Calculated properties

crystal, case, method, remark, result
EtCpH on Ni(111), EtCpH: 1-ethylcyclopentadiene, rev-vdW-DF2, -, shortest adsorbate-to-substrate C–Ni bond distance 2.00 Å; maximum C-C bond length within the adsorbate 1.53 Å
CNH(ads) on NiAl(110) with Al/Ni termination, -, rev-vdW-DF2, -, shortest adsorbate-to-substrate C–Ni bond distance 1.89 Å; shortest adsorbate-to-substrate C–Al bond distance 1.98 Å; shortest adsorbate-to-substrate N–Al bond distance 1.94 Å; shortest adsorbate-to-substrate N–Ni bond distance 2.08 Å; C–N bond length in the adsorbate 1.36 Å; N–H bond length in the adsorbate 1.03 Å
CH2C(CH2)NC adsorbate on Ni-terminated δ-Ni2Si(100) (lattice axes b < a < c), -, rev-vdW-DF2, -, shortest adsorbate-to-substrate C–Ni bond distance 1.78 Å; d_max(C-N) within the adsorbate 1.41 Å; maximum C-C bond length within the adsorbate 1.46 Å; d_max(C-H) within the adsorbate 1.10 Å
"dicobalt hexacarbonyl tert-butylacetylene adsorbed on bare NiSi(010), in the setting Pnma, whose b is the shortest axis", "coverage 0.44 per nm², intact", vdW-DF2, "may include a relaxation of the slab itself; partly dissociated, with a bond stretched by over 18%; the thin slab distorts; the surface is metastable, as it has a lower form; a bond of the surface opens", shortest C(adsorbate)-Ni(surface) bond length 1.95 Å